formula; case; theory; isotropic part of the ¹⁷O hyperfine tensor [MHz]; uniaxial hyperfine constant b of the oxygen-17 nucleus (A∥ = a + 2b) [MHz]; ¹⁷O NQCC [MHz]; local spin population from Voronoi analysis [electrons]
m-hafnium dioxide; Re dopant on a Hf site, charge +2, spin 1/2, about C1 symmetry, nucleus: O with 1 Re at 1.89 Å and 2 Hf at 2.20 to 2.26 Å, 1.89 Å from the atom with the most spin; PBEsol on HSE06 geometries; -1.16; -9.54; -3.86; 0.056